At the DFT (r2SCAN) level, monoclinic Ag3OsBr2F6 (C2/m) shows a formation energy of -1.39 eV per atom.